First-principles data

| compound | symmetry | system | method | result |
|---|---|---|---|---|
| monoclinic Hf₄Mn₂Fe₃Co₃ | C2/m, No. 12 | - | MACE-MPA-0 (machine-learned potential) | compression modulus 159 GPa |
| tetragonal In₂GaPAs₂ | I4̄m2, No. 119 | - | DFT (LDA) | second-order elastic constant C44 45.29 GPa; VRH Poisson's ratio 0.279; calculated Vickers hardness (empirical relation) 5.224 GPa; v_L (polycrystal) 4.598 km s⁻¹; v_t (polycrystal) 2.544 km s⁻¹; Debye temperature from elastic constants 289.1 K |
| TaGaO2 | R-3m | - | DFT-r2SCAN | volumetric mass density 9.073 g cm⁻³; average nearest-neighbor distance ⟨d_NN⟩ 2.148 Å; cell parameter a 2.906 Å; c-axis length 21.22 Å; mean Ta-site bond distance (CN = 6) 2.114 Å |
| rhombohedral Co₂Cu₅Al | R3̄m, No. 166 | under uniaxial strain of +1.5% in the [0001] direction | DFT-PBEsol | atomic volume 11.6 A^3/atom |